Calculated properties

RbGaF4 in P4/mmm by GGA-PBEsol → bulk modulus 60 GPa
MgSc2CSb in P4/mmm, No. 123 by GGA-PBEsol → bulk modulus 98 GPa
BaIrRhB2 in I-4m2, No. 119 by PET-OMat-S (machine-learned potential) → bulk modulus 96 GPa
Hf3Pt2 in P-3m1, No. 164 by GGA-PBEsol → bulk modulus 144 GPa
Ir4Mg4AlB in C2/m, No. 12 by PET-OMAD-S (machine-learned potential) → bulk modulus 134 GPa
Gd3ScS in Pm-3m, No. 221 by GGA-PBEsol → bulk modulus 56 GPa
La2CuSi in Amm2, No. 38 by GGA-PBEsol → bulk modulus 54 GPa
Sr3YAl8 in P3m1, No. 156 by GGA-PBEsol → bulk modulus 58 GPa
Al3As2Sb in P63mc, No. 186 by PET-OMat-S (machine-learned potential) → bulk modulus 59 GPa
Ba3Ca3BiSb2H3 in R32, No. 155 by SevenNet-0 (machine-learned potential) → bulk modulus 26 GPa
Cu4SnGeS6 in Cm by GGA-PBEsol → bulk modulus 82 GPa
CoBiS in Pmn21 by HSE06 → bulk modulus 105 GPa